Simulation summary

With HSE06+SOC, we obtain for the CdTe–CdMgTe (62.5% Cd) heterointerface, coherently strained to (001)-oriented CdTe an electron barrier from the first layer into the second of 0.337 eV, a hole barrier from the first layer into the second of 0.227 eV, a computed first layer's gap of 1.27 eV and a computed second layer's gap of 1.83 eV.
Calculations on Sc(0001)/KMgF3(110) with r2SCAN+rVV10 with HSE06 band edges yield an electron barrier of 2.32 eV.
Calculations on Nd2PtSi3 (neodymium platinum silicide) in P6222 (partner: Mg(0001)) with r2SCAN+rVV10 yield a work of adhesion to Mg(0001) by r2SCAN+rVV10 of 2.14 J/m².
Calculations on MgO(100) covered by Ni2B(110) with r2SCAN+rVV10 (remark: this method failed a lab check: work of separation) yield a work of separation of 1.20 J/m².
With r2SCAN+rVV10 with HSE06 band edges, we obtain for Fm-3m LaS(100) on Fm-3m CaS(100) (remark: this method failed a lab check: a barrier's change between two metals on one substrate) an electron barrier of 0.400 eV and a hole barrier of 3.00 eV.
Calculations on Fm-3m Mg2Si(110) on R-3m NaScO2(10-14) with r2SCAN+rVV10 yield a work of separation of 0.657 J/m², a shortest distance across of 2.13 Å and an interface dipole of 2.20 eV.
Calculations on In0.4375Ga0.5625As0.1875P0.8125/In0.125Al0.875P on GaAs(001) with HSE06+SOC yield an electron barrier from the first layer into the second of -0.265 eV, a hole barrier from the first layer into the second of 0.474 eV, a computed first layer's gap of 1.74 eV and a computed second layer's gap of 1.95 eV.
With r2SCAN+rVV10, we obtain for Zr3GeO8(001) covered by AlF3(01-12) a work of separation of 1.39 J/m², a shortest distance across of 1.90 Å and an interface dipole of 2.95 eV.
With r2SCAN+rVV10, we obtain for monolayer InSe on In(101) a unrelaxed work of separation of 0.355 J/m², a spacing of 3.21 Å, a work function of the contact of 3.93 eV and a change of vacuum level on adding the sheet of 0.320 eV.
With r2SCAN with HSE06 band edges, we obtain for Zr3Si2 on Ge(110) an electron barrier of 0.575 eV and a hole barrier of 0.0777 eV.
With r²SCAN, we obtain for ZnSiTeO6 in P312 a density of 5.71 g/cm³, an energy above competing phases of 65 meV/atom and a cohesive energy of 4.61 eV/atom.
With r2SCAN with HSE06 band edges, we obtain for the amorphous HfO2–MoTa interface (remark: a learned potential made the glass; doubtful) a hole barrier of 4.09 eV.